DFT results

| compound | space group | system | functional | remark | result |
|---|---|---|---|---|---|
| Ge7Si4C | #8 | Si_Ge^{×} (site 5 of 7), 36-atom cell | vdW-DF3-opt2 | - | density of states within about 0.4 eV of the Fermi level 0.082 states/eV per atom |
| Hf6NbC7 | #166 | N_i^{×}, 42-atom cell | r2SCAN meta-GGA | - | density of states within about 0.4 eV of the Fermi level 0.216 states/eV per atom |
| La4Ni3Sb8 | #115 | - | HSE06 hybrid DFT | - | density of states within about 0.4 eV of the Fermi level 0.396 states/eV per atom |
| Y6NiIn2 | #189 | - | HSE06 hybrid DFT | - | density of states within about 0.4 eV of the Fermi level 0.955 states/eV per atom |
| MnIr3 | #221 | V_Ir^{×}, 32-atom cell | r2SCAN meta-GGA | - | density of states within about 0.4 eV of the Fermi level 0.996 states/eV per atom; spin polarisation near the Fermi level 44.26 %; net spin moment of the cell 19.41 μB; largest spin moment on one atom 3.392 μB |
| La2Rh3ZnSi4 | #115 | - | r2SCAN meta-GGA | - | density of states within about 0.4 eV of the Fermi level 0.589 states/eV per atom |
| Y4Au3Al | #25 | In_Au (site 1 of 3), 1 in 12 | GGA-PBEsol | - | density of states within about 0.4 eV of the Fermi level 0.838 states/eV per atom |
| CaNiCuSi2 | #119 | - | GGA-PBEsol | - | density of states within about 0.4 eV of the Fermi level 0.478 states/eV per atom |
| Hf4Zr3C3N4 | #8 | - | HSE03 | - | density of states within about 0.4 eV of the Fermi level 0.212 states/eV per atom |
| rocksalt ZrN | #225 | Rh_Zr, 1 in 16 | optB88-vdW | - | density of states within about 0.4 eV of the Fermi level 0.319 states/eV per atom |
| V3Co | Pm-3n | Fe substituting for V, 1 in 24 | GGA-PBEsol | doubtful: the average over energy may be far from the value at the Fermi level itself, and can even change the other way | density of states within about 0.4 eV of the Fermi level 1.115 states/eV per atom |
| Hf3Rh2PdGaAl2 | Cm | Mn substituting for Rh, 1 in 6 | GGA-PBEsol | - | density of states within about 0.4 eV of the Fermi level 0.516 states/eV per atom |
| TaMnPt2 | P4/mmm | - | r2SCAN meta-GGA | - | density of states within about 0.4 eV of the Fermi level 0.390 states/eV per atom; spin polarisation near the Fermi level -38.40 %; largest spin moment on one atom 3.136 μB |
| Nb2W2S7Te | #156 | Sc_W (site 2 of 2), 1 in 6 | rev-vdW-DF2 | - | density of states within about 0.4 eV of the Fermi level 0.527 states/eV per atom |
| La2Au3Zn6 | #157 | La_Zn^{×} (8-fold site), 33-atom cell | HISS | - | density of states within about 0.4 eV of the Fermi level 0.436 states/eV per atom |
| AuCu2 | #139 | Ag_Au, 6.25% Ag | WC | - | density of states within about 0.4 eV of the Fermi level 0.292 states/eV per atom |